{"formula": "gas-phase dissociation ScH(NMe2)2 → Sc(NMe2)2 + H", "xc": "r²SCAN-D4//ωB97X-D3(BJ)", "remark": "not checked against measurements", "0 K bond dissociation energy [eV]": 3.09}
{"formula": "reaction Ru(EtCp)(dmpd)* → Ru(cyclo[C(CHCH3)CHCHCHCH])(dmpd)* + H* on Ru(0001) precovered with 7.5 CO per nm²", "case": "1.59 nm² cell, dmpd: 2,4-dimethylpentadienyl", "xc": "r²SCAN+rVV10//rev-vdW-DF2", "remark": "the same calculation in rev-vdW-DF2 missed its lab check on clean surfaces' barriers", "forward barrier Ea,fwd, referenced to the adsorbed reactant [eV]": 0.43, "difference in gas-referenced transition-state energy between the covered and clean surfaces (covered − clean) [eV]": -0.23}